According to rev-vdW-DF2, cyclo[C(C(CH2)(CH3))CHCHC(CH3)(O)CHCH] adsorbed on Ru(10-11) has a net charge of the adsorbed species by Bader analysis of -1.10 e, a work function change upon adsorption at one adsorbate per 1.59 nm² of -0.79 eV and a highest harmonic vibrational frequency of the adsorbate of 3091 cm-1.